Rb2K2Se3S3 (Cm) by HSE06+D3(BJ) -> calculated direct band gap 1.900 eV
orthorhombic Ca$_3$CdO$_4$ (Cmmm), uniaxial strain ∥ [100]: -1% by GW (G₀W₀@PBEsol) -> calculated direct band gap 4.467 eV
monoclinic In$_4$N$_3$Cl$_3$ (Cm), biaxially strained by +1% in the (001) plane, cell otherwise fixed by DFT (PBEsol) (remark: doubtful: the gap is so narrow that the bands may be crossed or inverted) -> calculated direct band gap 0.478 eV
hexagonal KSnP (P6$_3$mc) by HSE06@PBE -> calculated direct band gap 1.389 eV